{"formula": "Pd₄Pt₄Si", "sg": "Cm", "xc": "vdW-DF-C09", "remark": "doubtful: it includes the strain energy of another functional's geometry", "mixing energy relative to Pd₈Si and Pt₈Si in the I4/mmm structure [meV per atom]": -17.41}